crystal	case	method	remark	energy barrier measured from the start of the path [eV]
AlN(0001) surface with spectator H adatoms away from the reaction site	reaction GaCl3(g) + NH2* → NH(GaCl2)* + HCl(g) (exchange with a surface group; the two bonds swap partners) at a surface Al atom, H-covered to 0.75 monolayer, next to an H-covered Al, 1.00 nm² periodic surface cell	r²SCAN+rVV10	not checked against measurements; a higher saddle may lie on the way; a lower path may exist; no saddle was found; the surface rearranged as it relaxed	3.19